Calculated properties

With TASK on r2SCAN geometries, we obtain for F-43m InSb containing 2.3×10²⁰ cm⁻³ of O_Sb defects (1.56% of Sb sites) (periodic impurity array (q = 0), undoped r2SCAN+rVV10 latt. params., w/o SOC) (remark: not checked against measurements) a relative conduction band velocity at EF assuming one electron per dopant (doped over undoped, with the dopant-array band-folding correction) of 0.98, an unfolded CB spectral weight at EF assuming 1 e⁻ per dopant of 91 %, a relative O weight in conduction-band states at the one-electron-per-dopant filling level of 1.9 % and a replaced-atom character of the undoped conduction band at the energy corresponding to a filling of one electron per dopant of 0.8 %.

Calculations on gaseous Sb(OEt)3 (name: triethoxoantimony) with binary-encounter-Bethe (BEB) theory on G0W0 levels//ωB97X-D3(BJ) (remark: not checked against measurements) yield a kiz (Maxwellian, Te = 2 eV) of 5.2e-16 m³/s, a kiz (Maxwellian, Te = 3 eV) of 4.6e-15 m³/s, a kiz (Maxwellian, Te = 5 eV) of 3.3e-14 m³/s and a kiz (Maxwellian, Te = 10 eV) of 1.8e-13 m³/s.

With optB88-vdW//rev-vdW-DF2, we obtain for adsorbed NH2NH on Mo(321) with preadsorbed C6H6 at 1.2 per nm² (lateral cell area: 1.67 nm²) (remark: the same calculation in rev-vdW-DF2 missed its lab check on clean surfaces) an E_f (vs. NH3(g), H2(g)) of -0.24 eV.

Calculations on the reaction N-H* + Ga(NMe2)3 → N-Ga(NMe2)2* + HNMe2 (first ligand exchange) on (0001) face of β-Si3N4 bearing 6.0 NH2 and 6.0 NH per 100 Å² (lateral cell size 1.50 nm²) with r2SCAN+rVV10 yield an E_HOMO (slab, vs. vacuum, before reaction) of -4.24 eV, an energy of the slab's lowest unoccupied state relative to the vacuum level before reaction of -0.55 eV and a transition-state shift in the cell's outward dipole with respect to the surface before the reaction step of -0.23 e Å.

With DFT-PBEsol, we obtain for randomly placed Ag atoms on Rh sites in Rh in Fm-3m (12.0 per 100 lattice sites) a Fermi-level DOS per atom of 1.3 states/(eV atom).

With HSE06 on r2SCAN geometries, we obtain for an O atom (bonded to 1 In and 2 Ga; 3.06 Å from the defect) at an O vacancy holding one H (charge -1; as H on metal; the missing O was bonded to 2 In and 1 Ga; nearest metals In at 1.6 Å, Ga at 1.8 Å, In at 2.5 Å, Ga at 3.1 Å and Ga at 3.3 Å) in a-InGaO (In:Ga = 1:2) (remark: such values missed their lab check; a learned potential made the glass; metals trap two of the electrons, and in HSE06 such forms are almost never as stable as charge +1) a ¹⁷O QCC (C_Q) of 5.72 MHz.

Calculations on an In atom (bonded to 5 O; 2.07 Å from the defect) at an O vacancy (charge +2; the missing O was bonded to 4 In; nearest metals In at 2.1 Å, In at 2.2 Å, In at 2.4 Å, In at 2.6 Å and In at 3.5 Å) in a-InGaO (In:Ga = 3:1) with DFT-r2SCAN (remark: not checked against measurements; a learned potential made the glass; the structure isn't a minimum in HSE06; without the cell's charged background, about 0.2 eV higher per unit of positive charge; with the core hole its sign may differ) yield an initial-state In 1s core-level shift (CLS) from the mean In binding energy in the defect-free film of -0.07 eV and an In 1s binding energy shift in the initial-state approximation, relative to the same atom without the defect of -0.19 eV.

Calculations on a Cl atom (in Cl4W; bonded to W, and to Ru of the surface; one of 3 alike) of reacted WCl6 (split into Cl4W (on Ru) and 2 × Cl (on Ru)) on pristine Ru(0001) (adsorption density 0.99 nm⁻²) with r2SCAN ΔSCF on r2SCAN+rVV10 geometries (remark: not checked against measurements; other products may be lower) yield a Cl 2p3/2 binding energy shift relative to Cl bonded to W in gas-phase WCl6 (work function of the adsorbate-free surface added) of -1.82 eV, a Cl 2p3/2 BE shift, initial-state part (adsorbate-free surface WF added, reference: Cl bonded to W in gas-phase WCl6) of 0.36 eV and an electronic relaxation part of the work-function-corrected chlorine 2p3/2 XPS shift vs. Cl attached to W in WCl6 vapour (Φ of the adsorbate-free surface added) of -2.18 eV.

With r2SCAN+rVV10, we obtain for polar orthorhombic (Pca21) HfO2 with Y on 12.5% of the cation sites and compensating vacancies on 3.12% of the O sites, with the dopants clustered on neighbouring sites (stress-free, Hf28Y4O62 cell, uniform polarization reversal with oxygen crossing the cation planes, through Pbcm) (remark: not checked against measurements) a ΔEsw (switching barrier) of 180.7 meV per formula unit, a ΔE between final and initial polarization states, E_final − E_initial, with dopants kept on their original sites of 13.4 meV per formula unit and a spontaneous polarization Ps (half the switched charge along c) of 71.3 μC/cm².

Calculations on a germanium dangling bond back-bonded to three germanium atoms near the interface of HfO2 with Ge(001) (0.7 Å into the Ge from interface 2, the lower (001) face of Ge against HfO2, total charge +1, reaction: Ge-H → bare Ge + H in a nearby bond) with DFT-HSE06 (remark: one path at one site in one model; an end point may not be fully relaxed; the path dips below its end; a carrier stays in the bands, so the reacting atoms have another charge; not checked against measurements) yield a back-reaction barrier, Eb,rev of 0.34 eV and a reaction energy (negative = exothermic) of 1.33 eV.

With LAK on r2SCAN geometries, we obtain for an H atom (of a hydroxyl; nearest O at 0.973 and 1.85 Å; its O has Ga at 1.89 Å (which has 5 O), In at 2.27 Å (5 O)) at interstitial H (charge -1; as a hydroxyl; nearest metals Ga at 2.4 Å, Ga at 2.5 Å, In at 2.6 Å, In at 2.7 Å and Zn at 3.2 Å) in amorphous mixed oxide of indium, gallium and zinc in the atomic proportions 3:1:2 (remark: such values missed their lab check, which had only other elements; a learned potential made the glass; it may ionize in a larger cell; metals trap two of the electrons, and in HSE06 such forms are almost never as stable as charge +1) a nuclear quadrupole coupling constant C_Q of ²H of 0.261 MHz and an EFG tensor asymmetry of 0.09.

With rev-vdW-DF2, we obtain for the reaction Hf(CH3)2(Cp)* → Hf(CH3)2* + (Cp)* on Si-terminated HfSi(210) (axes b < c < a) (remark: this method missed its lab check; DFT didn't follow the whole path) an ETS − EIS, with the adsorbed reactant as initial state of 1.41 eV.

Calculations on P at the Si position next to a F interstitial in 4H-SiC (4H polytype, charge +1, spin 1/2, on the quasi-cubic site of Si, about C1 symmetry, nucleus: P with 4 C at 1.77 to 1.84 Å, part of the defect, 1.77 Å from the atom with the most spin) with r2SCAN on HSE06 geometries (remark: this charge is never the stable one; the isotropic part lacks core polarization) yield an isotropic ³¹P hyperfine coupling constant of -17.3 MHz and a ³¹P anisotropic hyperfine coupling constant b (A∥ = a + 2b) of -3.59 MHz.

With r2SCAN on r2SCAN+rVV10 geometries, we obtain for Gd in place of Hf at the head-to-tail 90° domain wall on (011) in polar orthorhombic (Pca21) Hf0.5Zr0.5O2 (a twin that exchanges b and c, by the operation (a,c,b), cations ordered in planes that alternate along a, charge -1, defect at (0, 0, 0) of the non-polar parent's cell, one defect per 75 Å² of wall) (remark: not checked against measurements; the periodic cell distorts the wall's potential step; uncorrected for its images' field, which can attract the wall) a magnitude of ΔE between the domains on either side of the wall of 0.001 eV.

Calculations on an In atom (bonded to 6 O; 3.95 Å from the defect) at an O vacancy with one H 2.5 Å away (charge -1; as H on metal; the missing O was bonded to 4 In; the metals nearest to the vacant site are In at 1.9 Å, In at 2.0 Å, In at 2.0 Å, In at 2.4 Å and In at 3.7 Å) in amorphous mixed oxide of indium, gallium and zinc in the atomic proportions 4:1:1 with DFT-r2SCAN (remark: such values missed their lab check, which had only other elements; a learned potential made the glass; the structure isn't a minimum in HSE06; it may ionize in a larger cell; metals trap two of the electrons, and in HSE06 such forms are almost never as stable as charge +1; includes a lasting rearrangement of the glass) yield a ¹¹⁵In NMR quadrupolar coupling parameter C_Q of 109 MHz and an EFG tensor asymmetry of 0.06.

With PBEsol ΔSCF on HSE06+D3(BJ) geometries, we obtain for an O atom (bonded to 1 H at 0.97 Å and 2 Hf at 2.10 to 2.17 Å; bonded to the added H; 1.1 Å into the amorphous HfO2 from the interface) at Cl on S's site with added H (charge +1; spin moment 1 μB; 0.6 Å into the monolayer MoS2 from the interface) in a stack of amorphous HfO2 film on a monolayer of MoS2 (remark: atoms' shifts narrowly missed their lab check; one small model of the interface; the mean of any spin-split line) a XPS binding-energy shift of O 1s from the same atom's defect-free value of 2.41 eV.

With DFT-r2SCAN, we obtain for a Ge vacancy near the SiO2/strained Si0.5Ge0.5(001) interface (in-plane lattice parameter of Si) (2.0 Å from interface 2 on the Si0.5Ge0.5 side, at a site with 1 Ge and 3 Si nearest neighbours) (remark: one site in one model; one charge is only metastable; the defect moves or rebonds away from this site; includes a wider rearrangement of the stack; its rebonding leaves an atom further out short of a bond; not converged with the cell's size; the same calculation in HSE06 missed its lab check) an ε(0/-3) − E_VBM, Si0.5Ge0.5 of 0.58 eV.

With DD-r2SCAN, we obtain for C at the N position next to C at the N position in Si2N2O in Cmc21 (most stable configuration of each charge state) (remark: not checked against measurements) a P_min (q = +2, EF at VBM), lowest principal value of the elastic dipole tensor Pij (P > 0 for expansion) of -9.2 eV, a middle eigenvalue of the elastic dipole tensor, charge state +2, EF at the valence band maximum (positive for lattice expansion) of 1.9 eV and a P1 in the +2 charge state for EF = Ev (elastic dipole principal values ordered P1 ≥ P2 ≥ P3, positive for dilatation of the crystal) of 19.8 eV.

Calculations on bulk ZnO (P63mc) in which bismuth occupies 2.78% of the zinc positions (impurity density 1.2×10²¹ cm⁻³) (regularly spaced neutral dopants, constrained to the pristine r2SCAN cell, no SO coupling) with DFT-r2SCAN (remark: not checked against measurements) yield a band velocity at the Fermi surface normalized to the undoped band's (corrected for the dopant array's band folding) of 0.91, an unfolded spectral weight at the Fermi level of 83 %, a bismuth admixture in the band at the Fermi energy of 3.9 % and a projected weight of the undoped band on the atom to be replaced, at the Fermi surface of 1.2 %.

With DD-PBE0 on HSE06 geometries, we obtain for Mg at the Al position next to Si at the Al position in θ-Al2O3 in C2/m (charge -1, spin 1/2, on the Al site with 4 O at a mean 1.77 Å and the Al site with 6 O at a mean 1.93 Å, about C1 symmetry, nucleus: Al with 6 O at 1.86 to 2.00 Å, 3.27 Å from the atom with the most spin) (remark: this charge is never the stable one; the isotropic part lacks core polarization) a ²⁷Al isotropic hyperfine coupling constant of 44.0 MHz and an axial part b of the aluminum-27 hyperfine interaction (A∥ = A_iso + 2b) of 2.21 MHz.

With RPBE//rev-vdW-DF2, we obtain for the reaction Al(CH3)2Cl* → Al(CH3)2* + Cl* on Al-terminated RuAl(100) precovered with 1.9 tmm per nm² (1.07 nm² cell, tmm: trimethylenemethane) (remark: the barrier may be too high, as the path starts above the reactants' lowest state; the program warned about an electronic state) an ETS − EIS, with the adsorbed reactant as initial state of 0.83 eV, a transition-state energy relative to the gas-phase reactant of 0.32 eV and a TS energy shift, covered minus clean surface, gas-referenced of 0.73 eV.

Calculations on F-43m CdTe containing 9.0×10²⁰ cm⁻³ of Cu_Cd defects (6.25% of Cd sites) (periodic impurity array (q = 0), undoped r2SCAN+rVV10 latt. params., w/o SOC) with DFT-r2SCAN (remark: the same calculation in HSE06 missed its lab check) yield a calculated ΔEg on doping (host-like band edges) of -0.142 eV.

Calculations on the reaction SiH2Cl2* → SiHCl2* + H* on Si-terminated CoSi2(111) precovered with 2.7 Me-amd per nm² (1.49 nm² cell, Me-amd: N,N'-dimethylacetamidinate) with rev-vdW-DF2 (remark: this method missed its lab check on clean surfaces' barriers; the layer has a lower arrangement that the search missed; any barrier to entering the layer is left out) yield a transition-state energy relative to the gas-phase reactant of -0.62 eV.

Calculations on a freestanding 4.96-nm-thick (010)-oriented thin film of TiSi2 in Cmcm (36 atomic layers thick, terminated on each side by Si 1.99 Å above the next Ti plane before relaxation, current in the [100] direction at 300 K) with DFT-r2SCAN (remark: not checked against measurements) yield a ballistic conductance per unit width of 23.7 G₀/nm, a ballistic conductance normalised to cross-sectional area of 0.370 ×10¹⁵ S/m², a ballistic G/A as a fraction of the bulk value of 1.02 and a ratio of electrical conductivity to that of the bulk for a common constant relaxation time of 0.952.

With HSE06//r2SCAN+rVV10, we obtain for a lone Pd adatom on the H-terminated diamond(111) surface, one H per top-layer C atom (remark: the same calculation in r2SCAN+rVV10 missed its lab check on barriers) an Ea for hopping along the fast-diffusion direction of 0.033 eV.

Calculations on a Mn monomer on bare InP(110) with rev-vdW-DF2 (remark: the same calculation in r2SCAN+rVV10 missed its lab check on barriers; the adatom is metastable, as it's lower once it enters or rearranges the surface; it may sink or react before it hops) yield an activation energy for surface diffusion by hopping, second-lowest-barrier direction of 1.138 eV.

Calculations on vacancy-compensated Sc-doped Pca2₁ HfO2, Sc on 6.25% of cation sites and vacancies on 1.56% of O sites (in-plane cell vectors of the polar phase's (001) plane scaled by +1% biaxial strain, own orientation of lowest energy, one special quasi-random Hf30Sc2O63 cell) with HSE06 on r2SCAN+rVV10 geometries (remark: not checked against measurements) yield an energy referenced to the polar Pca21 film of -3.1 meV per formula unit.

With binary-encounter-Bethe (BEB) theory on G0W0 levels//ωB97X-D3(BJ), we obtain for gaseous Sn(O)H (name: hydridooxotin) (remark: not checked against measurements) an energy of the electron-impact ionisation cross-section maximum of 65 eV.

Calculations on the ligand-exchange pathway from ReCl5 + Zn(C2H5)2 to Re(C2H5)Cl4 + Zn(C2H5)Cl in the gas phase with ωB97X-V yield a length of the newly formed Re–C bond in the first product of 2.06 Å, a Mayer bond order (MBO) of the newly formed Re–C bond in the first product of 0.99 and a Hirshfeld atomic charge of rhenium in product 1 of 0.45 e.

With r2SCAN+rVV10, we obtain for the reaction SiCl2(g) + H* → SiHCl2* (insertion in a surface bond) at a surface Ge atom on H-terminated Ge(111) (lateral cell area of 1.25 nm²) (remark: not checked against measurements) an Ea from the adsorbed state of 0.48 eV, a ΔE‡ measured from the infinitely separated reactants of -0.05 eV and a reverse barrier height Eb,rev of 2.06 eV.

Calculations on Hf on Al's site next to Li on Al's site in wurtzite AlN in P63mc (charge 0, spin 1/2, about C1 symmetry, nucleus: Al with 4 N at 1.87 to 1.89 Å, 1.89 Å from the atom with the most spin, the lower in isotropic coupling's size of 2 such) with r2SCAN on HSE06 geometries yield a site spin magnetisation (Voronoi-cell integration) of -0.003 electrons.

With r2SCAN+rVV10, we obtain for the reaction CoCp(CO)2 → Co(C5H5)(CO)* + CO (neutral ligand's displacement) on monoclinic HfO2(-111) ALD starting surface with 2.3 terminal hydroxyls and 2.3 bridging hydroxyls (OH) per nm² (lateral cell area of 1.31 nm²) (remark: not checked against measurements) an E_ads before reaction (negative = bound) of -1.06 eV, a ΔE_rxn from the separated reactants to the separated products of 0.71 eV, an energy of reaction from isolated reactants to isolated products, at the best site identified of 0.49 eV, a reaction energy to the adsorbed product state, referenced to the separated reactants, before desorption of 0.04 eV and an energy of desorption of the gaseous product of 0.67 eV.